r²SCAN run on hexagonal Mg2In intermetallic in #189 (remark: metallic, and in good metals electrons carry most of the heat) finished: electronic thermal conductivity by Wiedemann Franz at 300 K = 56 W/(m K), bulk over shear modulus = 4.34, longitudinal sound speed = 3.88 km/s, transverse sound speed = 1.63 km/s, mean sound speed = 1.84 km/s, Debye temperature = 194 K, minimum lattice thermal conductivity = 0.50 W/(m K)